First-principles data

When HfO2:(Sc,Nb) in the polar Pca2₁ phase, on 3.12% and 3.12% of cation sites respectively (stress-free, one quasi-random Hf30ScNbO64 cell, uniform polarization reversal with the polar and spacer layers swapping roles) is calculated with r2SCAN+rVV10, the mean anion shift relative to the cation sublattice is 0.570 angstrom and the average effective charge carried by an anion during switching is -1.95 e. We ran HSE06 on r2SCAN geometries on an O atom (of a hydroxyl; neighbours Zn at 2.07 Å (which has 4 O), In at 2.19 Å (6 O), In at 2.29 Å (6 O); H at 0.987 Å; 0.99 Å from the defect) at interstitial H (charge -1; as a hydroxyl; nearest metals Zn at 2.4 Å, Zn at 2.4 Å, In at 2.7 Å, In at 2.7 Å and Ga at 2.7 Å) in amorphous In-Ga-Zn-O (In:Ga:Zn = 5:1:3) (remark: such values missed their lab check; a learned potential made the glass; it may ionize in a larger cell; metals trap two of the electrons, and in HSE06 such forms are almost never as stable as charge +1) and found that its ¹⁷O quadrupolar coupling constant C_Q is -4.76 MHz and its asymmetry η_Q of the quadrupole coupling tensor is 0.57.